{"formula": "CaRu2GaP", "sg": "I4mm", "case": "Mössbauer hyperfine parameters of 99Ru", "xc": "r²SCAN", "Ru isomer shift relative to Ru metal [mm/s]": -0.42, "Ru quadrupole coupling constant [mm/s]": 0.69, "electric field gradient (EFG) Vzz at ruthenium nuclei [×10²¹ V/m²]": 8.88, "EFG asymmetry parameter η at the Ru site": 0.22}
{"formula": "Ti6RuZn5", "sg": "Cmmm", "case": "Mössbauer hyperfine parameters of 99Ru", "xc": "r²SCAN", "Ru isomer shift relative to Ru metal [mm/s]": 0.23, "Ru quadrupole coupling constant [mm/s]": -0.13, "electric field gradient (EFG) Vzz at ruthenium nuclei [×10²¹ V/m²]": -1.70, "EFG asymmetry parameter η at the Ru site": 0.85}
{"formula": "La8RuRh2Ir", "sg": "P2/m", "case": "Mössbauer hyperfine parameters of 99Ru", "xc": "r²SCAN", "Ru isomer shift relative to Ru metal [mm/s]": 0.42, "Ru quadrupole coupling constant [mm/s]": 0.22, "electric field gradient (EFG) Vzz at ruthenium nuclei [×10²¹ V/m²]": 2.79, "EFG asymmetry parameter η at the Ru site": 0.29}
{"formula": "Ba2CoRuO6", "sg": "C2/m", "case": "Mössbauer hyperfine parameters of 99Ru", "xc": "r²SCAN", "Ru isomer shift relative to Ru metal [mm/s]": 0.02, "Ru quadrupole coupling constant [mm/s]": 0.31, "electric field gradient (EFG) Vzz at ruthenium nuclei [×10²¹ V/m²]": 3.95, "EFG asymmetry parameter η at the Ru site": 0.55}
{"formula": "CaRuF6", "sg": "C2/m", "case": "Mössbauer hyperfine parameters of 99Ru", "xc": "r2SCAN+rVV10", "Ru isomer shift relative to Ru metal [mm/s]": -0.31, "Ru quadrupole coupling constant [mm/s]": 1.68, "electric field gradient (EFG) Vzz at ruthenium nuclei [×10²¹ V/m²]": 21.7, "EFG asymmetry parameter η at the Ru site": 0.09}
{"formula": "C11H9F3RuS", "sg": "P-1", "case": "Mössbauer hyperfine parameters of 99Ru", "xc": "r2SCAN+rVV10", "Ru isomer shift relative to Ru metal [mm/s]": -0.60, "Ru quadrupole coupling constant [mm/s]": 0.89, "electric field gradient (EFG) Vzz at ruthenium nuclei [×10²¹ V/m²]": 11.4, "EFG asymmetry parameter η at the Ru site": 0.17}
{"formula": "GdRu2B2", "sg": "Fddd", "case": "99Ru Mössbauer spectrum", "xc": "r²SCAN", "Ru isomer shift relative to Ru metal [mm/s]": 0.02, "Ru quadrupole coupling constant [mm/s]": 0.87, "electric field gradient (EFG) Vzz at ruthenium nuclei [×10²¹ V/m²]": 11.3, "EFG asymmetry parameter η at the Ru site": 0.67}
{"formula": "RuCuSb6", "sg": "C2/m", "case": "Mössbauer hyperfine parameters of 99Ru", "xc": "r2SCAN+rVV10", "Ru isomer shift relative to Ru metal [mm/s]": -0.45, "Ru quadrupole coupling constant [mm/s]": 0.20, "electric field gradient (EFG) Vzz at ruthenium nuclei [×10²¹ V/m²]": 2.61, "EFG asymmetry parameter η at the Ru site": 0.85}
{"formula": "HfRu2RhB", "sg": "P4/mmm", "case": "Mössbauer hyperfine parameters of 99Ru", "xc": "r²SCAN", "Ru isomer shift relative to Ru metal [mm/s]": -0.24, "Ru quadrupole coupling constant [mm/s]": 0.48, "electric field gradient (EFG) Vzz at ruthenium nuclei [×10²¹ V/m²]": 6.26, "EFG asymmetry parameter η at the Ru site": 0.99}
{"formula": "RuBrCl2", "sg": "Ama2", "case": "Mössbauer hyperfine parameters of 99Ru", "xc": "r2SCAN+rVV10", "Ru isomer shift relative to Ru metal [mm/s]": -0.65, "Ru quadrupole coupling constant [mm/s]": 0.77, "electric field gradient (EFG) Vzz at ruthenium nuclei [×10²¹ V/m²]": 9.94, "EFG asymmetry parameter η at the Ru site": 0.03}
{"formula": "NiRuP4", "sg": "P2/m", "case": "Mössbauer hyperfine parameters of 99Ru", "xc": "r²SCAN", "Ru isomer shift relative to Ru metal [mm/s]": -0.22, "Ru quadrupole coupling constant [mm/s]": 1.33, "electric field gradient (EFG) Vzz at ruthenium nuclei [×10²¹ V/m²]": 17.2, "EFG asymmetry parameter η at the Ru site": 0.71}
{"formula": "BiRuO4", "sg": "C2/c", "case": "99Ru Mössbauer spectrum", "xc": "r²SCAN", "Ru isomer shift relative to Ru metal [mm/s]": 0.03, "Ru quadrupole coupling constant [mm/s]": -0.22, "electric field gradient (EFG) Vzz at ruthenium nuclei [×10²¹ V/m²]": -2.89, "EFG asymmetry parameter η at the Ru site": 0.28}